DFT results

According to DFT (r2SCAN), P on C's site next to Sc on Si's site in 4H-SiC (P63mc) has a binding energy of the complex (P_C^{+} + Sc_Si^{0} ⇌ (P_C–Sc_Si)^{+}, isolated defects minus complex) of 0.40 eV and a binding energy of the complex (P_C^{+} + Sc_Si^{-} ⇌ (P_C–Sc_Si)^{0}, isolated defects minus complex) of 0.57 eV.
At the hybrid DFT (HSE06) level, a statistically disordered mixed crystal of Sc0.969Al0.031N (Fm-3m, cubic) shows a bandgap calculated with spin–orbit coupling (SOC) of 0.96 eV, a lowest direct bandgap Eg^dir at the computed k-points of 2.09 eV and a calculated band gap bowing parameter of 3.45 eV.